First-principles data

According to HSE06 ΔSCF, a Si atom (bonded to 1 P at 2.30 Å and 3 Si at 2.36 to 2.41 Å; bonded to the added P; 2.1 Å into the Si from the interface) at a Si dangling bond (backed by three Si, a centre of the Pb family) with P in place of the Si (charge 0; 0.8 Å into the Si from the interface) in a stack of SiO2 on Si(001) (model 3) (remark: atoms' shifts narrowly missed their lab check; one small model of the interface; the frozen core made Si's shifts 12% too large in test molecules) has a BE(Si 2p) − mean BE(Si 2p inside defect-free Si) of 0.34 eV.